Computed values

With DFT (r2SCAN), we obtain for barium titanate (P4mm) (tetragonal perovskite structure, in shear on (010) along [100], other stresses relaxed) (remark: in r2SCAN the structure is unstable, or nearly so, even before it's strained) a strain perpendicular to the slip plane at a shear strain of 1.4% of 0.0 %, a strain perpendicular to the slip plane at a shear strain of 3.5% of 0.1 %, a strain perpendicular to the slip plane at a shear strain of 7% of 0.3 %, a strain perpendicular to the slip plane at a shear strain of 10.5% of 0.8 %, a strain perpendicular to the slip plane at a shear strain of 14% of 1.5 % and a strain perpendicular to the slip plane at a shear strain of 17.5% of 2.7 %.
With LDA + Landauer transport, we obtain for the hcp Ti(0001)–bcc Mo(110) contact (bottom-to-top order, commensurate at 14:15 surface unit cells, ≤0.7% strain, close-packed directions aligned) (remark: the same calculation in r2SCAN missed its lab check; an idealized interface; may not be converged; its magnetic state is unsure) a spin-up areal resistance of 4.66 fΩ m² and a RA_↓ of 4.66 fΩ m².